Calculated properties

Q: What does HSE06 give for the (110) facet of tetragonal Rh₈Al in I4/mmm (slab thickness = 17.0 Å)?
A: The work function is 4.9 eV.

Q: What does HSE06 give for the (010) facet of orthorhombic Fe₃B₄ in Immm (slab thickness = 4.4 Å) (remark: doubtful)?
A: The work function is 5.1 eV.

Q: What does BEEF-vdW give for the (112̄0) facet of rhombohedral Ni₂AuSn₄ in R3̄m (slab thickness = 8.4 Å)?
A: The work function is 4.7 eV.

Task: estimate the LDA result for the (001) facet of orthorhombic NiCu₃ in Pmmn (slab thickness = 4.3 Å).
Answer: work function 5.2 eV

Task: estimate the PBEsol result for the (0001) facet of Ni3Sn-type Ni₃In (slab thickness = 8.3 Å).
Answer: work function 4.8 eV

Task: estimate the PBEsol result for the (010) facet of monoclinic Ta₃NbV in C2/m (slab thickness = 6.8 Å).
Answer: work function 4.8 eV

Task: estimate the vdW-DF-C09 result for the (100) surface of Mg4In3Ga2 in C2/m (9.2 Å film).
Answer: work function 3.8 eV

Q: What does r²SCAN+rVV10 give for the (010) facet of orthorhombic Sc₃Ir₂Co in Cmmm (slab thickness = 20.1 Å)?
A: The work function is 4.2 eV.

Q: What does mBEEF give for the (110) surface of Au4Ag5 in I4/mmm (12.2 Å film)?
A: The work function is 4.8 eV.

Q: What does vdW-DF3-opt1 give for the (110) surface of MgRhNiIn in F-43m (8.8 Å film)?
A: The work function is 4.5 eV.

Task: estimate the HSE06 result for the (100) facet of tetragonal In₃Ga₂Te₃Se₂ in I4/mmm (slab thickness = 4.2 Å).
Answer: work function 4.6 eV

Task: estimate the GAM result for the (100) facet of tetragonal Ag₂CuSnSe₄ in I4̄ (slab thickness = 14.7 Å).
Answer: work function 5.0 eV

Q: What does HSE06 give for the (010) facet of orthorhombic iridium monoboride (IrB) in Pnma (slab thickness = 3.8 Å) (remark: doubtful)?
A: The work function is 5.2 eV.

Q: What does WC give for the (010) surface of Sn5Se5S in C2/m (8.7 Å film)?
A: The work function is 4.7 eV.

Task: estimate the PBEsol result for the (11-20) surface of GdCd2 in P6/mmm (9.8 Å film).
Answer: work function 4.0 eV

Q: What does PBEsol give for the (001) surface of CaTcF6 in Fm-3m (8.3 Å film)?
A: The work function is 5.5 eV.